Calculated properties

Within HSE06, the (v_O–F_O) defect complex in A-type lanthanum sesquioxide (charge -3, spin 1, on the O site with 6 La at a mean 2.73 Å and the O site with 4 La at a mean 2.39 Å, about C1 symmetry, nucleus: F with 6 La at 2.64 to 2.95 Å and 1 O at 2.98 Å, part of the defect, 2.91 Å from the atom with the most spin) (remark: the ground state is unsure; in a test radical the isotropic part was over 25% off the all-electron value) is found to have a principal fluorine-19 hyperfine coupling closest to zero of 32.2 MHz, a principal fluorine-19 hyperfine coupling of intermediate magnitude of 36.3 MHz, a ¹⁹F principal hyperfine coupling constant (largest in magnitude) of 48.7 MHz and an A_FC^core(¹⁹F) of -2.95 MHz.